First-principles data

At the rev-vdW-DF2 level, the band of the symmetric B-H stretch of BH2 bonded to two Ge (one mode per cell) at the reacting site after the step BH3(g) + H* → BH2* + H2(g) (at a surface Ge atom next to Ge) on Si(001)-2x1 with a chemisorbed H layer (lateral cell size 2.4 nm²) (remark: not checked against measurements; the product may have lower forms) shows an integrated IR absorption intensity per cell, polarised along the surface normal of 20 km/mol.
At the PBEsol ΔSCF on r2SCAN+rVV10 geometries level, bare, unpassivated (110) InAs (remark: its calibration, in a metal, may not carry over) shows a vacuum-referenced In 3d5/2 XPS binding energy of the interior component at a depth of roughly 5 Å (calibrated to a single measured peak) of 448.92 eV and a vacuum-referenced As 3d5/2 XPS binding energy of the interior component at a depth of roughly 5 Å (calibrated to a single measured peak) of 45.45 eV.